Computed values

Calculations on an O atom (bonded to 3 Ga; 2.96 Å from the defect) at an O vacancy holding two H (charge +2; as one H on metal and a hydroxyl; the missing O was bonded to 3 Ga; nearest metals Ga at 1.8 Å, Ga at 1.9 Å, Ga at 2.3 Å, Ga at 3.0 Å and Ga at 3.7 Å) in amorphous form of Ga2O3 with r2SCAN (remark: such values missed their lab check; a learned potential made the glass) yield a ¹⁷O quadrupolar coupling constant C_Q of 6.33 MHz and a quadrupolar asymmetry parameter ηQ of 0.31.